{"formula": "the gas-phase reaction Zr(vinyl)(OMe)3 → Zr(OMe)3 + vinyl", "xc": "ωB97M(2)//PBE0-D3(BJ)", "remark": "not checked against measurements", "bond dissociation enthalpy at 298 K [kJ/mol]": 333.1}
{"formula": "gas-phase reaction Ge(CF3)4 → Ge(CF3)3 + CF3", "xc": "CCSD(T)//PBE0-D3(BJ)", "bond dissociation enthalpy at 298 K [kJ/mol]": 310.0}
{"formula": "gas-phase reaction SiH3(CF3) → SiH2(CF3) + H", "xc": "ωB97M-V//PBE0-D3(BJ)", "bond dissociation enthalpy at 298 K [kJ/mol]": 392.0, "Gibbs energy of reaction at 298 K and 1 bar [kJ/mol]": 354, "Gibbs energy of reaction at 500 K and 1 bar [kJ/mol]": 328, "Gibbs energy of reaction at 700 K and 1 bar [kJ/mol]": 300}
{"formula": "gas-phase reaction ZnH2 → ZnH + H", "xc": "ωB97M-V//PBE0-D3(BJ)", "bond dissociation enthalpy at 298 K [kJ/mol]": 333.4, "Gibbs energy of reaction at 298 K and 1 bar [kJ/mol]": 298, "Gibbs energy of reaction at 500 K and 1 bar [kJ/mol]": 274, "Gibbs energy of reaction at 700 K and 1 bar [kJ/mol]": 249}
{"formula": "gas-phase reaction AlCl(NH2)2 → AlCl(NH2) + NH2", "xc": "CCSD(T)//PBE0-D3(BJ)", "remark": "not checked against measurements", "bond dissociation enthalpy at 298 K [kJ/mol]": 447.0}
{"formula": "the gas-phase reaction MoCl5(SMe2) → MoCl5 + Me2S", "xc": "r2SCAN-D4//PBE0-D3(BJ)", "remark": "this method missed its lab check", "bond dissociation enthalpy at 298 K [kJ/mol]": 82.2}
{"formula": "gas-phase reaction IrCp(CO)(SMe2) → IrCp(SMe2) + CO", "xc": "PBE0-D3(BJ)", "remark": "not checked against measurements; a ground state's spin is unsure", "bond dissociation enthalpy at 298 K [kJ/mol]": 299.5, "reaction entropy at 298 K and 1 bar [J/(mol K)]": 173}
{"formula": "gas-phase reaction Te(NCO)2 → Te(NCO) + NCO", "xc": "CCSD(T)//PBE0-D3(BJ)", "remark": "not checked against measurements", "bond dissociation enthalpy at 298 K [kJ/mol]": 244.0}
{"formula": "gas-phase reaction Ge(EtCp)2 → Ge(EtCp) + EtCp", "xc": "ωB97M(2)//PBE0-D3(BJ)", "remark": "not checked against measurements", "bond dissociation enthalpy at 298 K [kJ/mol]": 278.1}
{"formula": "gas-phase reaction LaCl2 → LaCl + Cl", "xc": "PBE0-D3(BJ)", "remark": "not checked against measurements; a ground state's spin is unsure", "bond dissociation enthalpy at 298 K [kJ/mol]": 508.0, "reaction entropy at 298 K and 1 bar [J/(mol K)]": 105}
{"formula": "gas-phase reaction CoMe(CO)4 → CoMe(CO)3 + CO", "xc": "ωB97M(2)//PBE0-D3(BJ)", "remark": "this method missed its lab check; a ground state's spin is unsure", "bond dissociation enthalpy at 298 K [kJ/mol]": 174.7}
{"formula": "gas-phase reaction Se(SiMe3)2 → Se(SiMe3) + SiMe3", "xc": "ωB97M-V//PBE0-D3(BJ)", "bond dissociation enthalpy at 298 K [kJ/mol]": 347.3, "Gibbs energy of reaction at 298 K and 1 bar [kJ/mol]": 292, "Gibbs energy of reaction at 500 K and 1 bar [kJ/mol]": 252, "Gibbs energy of reaction at 700 K and 1 bar [kJ/mol]": 213}
{"formula": "gas-phase reaction SiF3(OH) → SiF3 + OH", "xc": "CCSD(T)//PBE0-D3(BJ)", "remark": "not checked against measurements", "bond dissociation enthalpy at 298 K [kJ/mol]": 583.2}
{"formula": "gas-phase reaction Si(GeH3)Cl3 → SiCl3 + GeH3", "xc": "PBE0-D3(BJ)", "bond dissociation enthalpy at 298 K [kJ/mol]": 299.2, "reaction entropy at 298 K and 1 bar [J/(mol K)]": 165}
{"formula": "gas-phase reaction B(NMe2)2(OiPr) → B(NMe2)2 + OiPr", "xc": "r2SCAN-D4//PBE0-D3(BJ)", "remark": "not checked against measurements", "bond dissociation enthalpy at 298 K [kJ/mol]": 499.5}
{"formula": "gas-phase reaction Zr(NMe2)(OMe)3 → Zr(NMe2)(OMe)2 + OMe", "xc": "r2SCAN-D4//PBE0-D3(BJ)", "remark": "not checked against measurements", "bond dissociation enthalpy at 298 K [kJ/mol]": 440.4}